First-principles data

At the DFT-PBEsol level, $\mathrm{Al_{Si}}$ (site 3 of 4) in silicon(IV) oxide (C2) (12.5% Al) shows a unit-cell parameter a of 7.726 Å, a cell parameter along the b axis of 12.05 Å, a cell parameter along the c axis of 4.948 Å, an average distance from the impurity site to the 4 nearest atoms of 1.744 Å and a relative variation of the volume per atom of 2.275 %. According to SevenNet-l3i5 (machine-learned potential), the (11$\bar{2}$0) face of MnFeNi (P3m1) (4.9 Å film) has a surface energy per unit area of 2.23 J m⁻². According to r2SCAN+D3(BJ), Ga2SSe (P-6m2) has a V/N of 23.0 Å³/atom. At the TPSS level, a vanadium substitutional on hafnium in B1 hafnium(IV) carbide (1 in 16) shows a mean density of states in a window of roughly ±0.4 eV centred on E$_{F}$ of 0.184 states/eV per atom. According to DFT-PBEsol, In$_{6}$Al$_{2}$P$_{6}$SbAs (Cm) has a density of 4.626 g cm⁻³, a mean nearest-neighbor separation of 2.461 Å, a unit-cell parameter a of 11.71 Å, a cell parameter along the b axis of 8.288 Å, a cell parameter along the c axis of 8.324 Å and an angle β between the conventional lattice vectors a and c of 90.17 °. At the DFT-PBE level, $\mathrm{Zr_{Ti}}$ in TiCuSb (P6$_{3}$/mmc) (1 in 12) shows a substitution energy of -0.36 eV. At the DFT-PBE level, neutral $\mathrm{Cu_{In}}$ in Cu$_{2}$InGaO$_{4}$ (P$\bar{6}$m2) (48-atom cell) shows a calculated maximum gap around the Fermi energy of 0.267 eV and a calculated occupied-unoccupied gap of 0.267 eV. At the DFT-PBEsol level, the (11$\bar{2}$0) face of Mg$_{2}$Cd$_{3}$Te$_{5}$ (R3m) (9.2 Å film) shows an electron affinity of 3.73 eV. According to DFT (r2SCAN), RbFeCl3 (P6_3/mmc, No. 194) has a net magnetic moment μ of 0.80 Bohr magnetons per atom. At the DFT (r2SCAN) level, RuCuAl$_{4}$ (I422) shows a formation energy from the elements of -0.33 eV atom⁻¹. At the HSEsol level, the (010) face of Na$_{2}$Ag$_{3}$Cl$_{5}$ (C2/m) (3.9 Å film) shows an ionisation energy of 6.55 eV. At the SCAN level, 3R-MoSSe (remark: doubtful: it includes the strain energy of another functional's geometry) shows a formation energy from the elements of -0.80 eV atom⁻¹. At the optB88-vdW level, the (001) face of Li$_{9}$Bi$_{2}$Sb (Immm) (7.0 Å film) (remark: doubtful: it includes the strain energy of another functional's geometry) shows a surface energy per unit area of 0.69 J m⁻². According to DFT (r2SCAN), the (11$\bar{2}$0) face of SrCu$_{2}$Ga (R$\bar{3}$m) (4.2 Å film) (remark: doubtful: it includes the strain energy of another functional's geometry) has a surface energy per unit area of 1.00 J m⁻². According to r2SCAN+D4, the (11$\bar{2}$0) face of InGaAs$_{2}$ (P3m1) (8.4 Å film) (remark: doubtful: it includes the strain energy of another functional's geometry) has a surface energy per unit area of 0.59 J m⁻². According to revTPSS, Sb substituting for Ge in rutile GeO2 (P42/mnm) (1 in 8) (remark: doubtful: it includes the strain energy of another functional's geometry) has a substitution energy of 2.38 eV. At the DFT (r2SCAN) level, CdZnO$_{2}$ (P3m1) (remark: doubtful: it includes the strain energy of another functional's geometry) shows a formation energy from the elements of -1.36 eV atom⁻¹. At the r2SCAN+D3(BJ)-ATM level, $\mathrm{Cl_{S}}$ (site 1 of 3) in Hf$_{2}$ZrS$_{6}$ (P$\bar{3}$m1) (1 in 24) shows a substitution energy of -0.20 eV. According to DFT (LDA), a sheet of nickelous bromide has an ionisation energy of 6.13 eV. At the DFT-PBE level, MgIn (Amm2) shows a mean density of states in a window of roughly ±0.4 eV centred on E$_{F}$ of 0.456 states/eV per atom. According to DFT-PBE, BiSbSeTe$_{2}$ (R3m) (remark: doubtful: the gap is so narrow that the bands may be crossed or inverted) has a calculated E$_{g}$^dir of 0.121 eV. According to GFN1-xTB (tight binding), Ge$_{3}$C (P$\bar{6}$m2) has a mean density of states in a window of roughly ±0.4 eV centred on E$_{F}$ of 0.315 states/eV per atom. According to HSE06@PBE, a sheet of Hf$_{3}$S$_{4}$Se$_{2}$ (C2/m) (2 layers) has a calculated E$_{g}$^dir of 1.727 eV. According to DFT-PBE, the (001) face of NaCl-type chromium(II) telluride (14.3 Å film) has a surface energy per unit area of 0.33 J m⁻².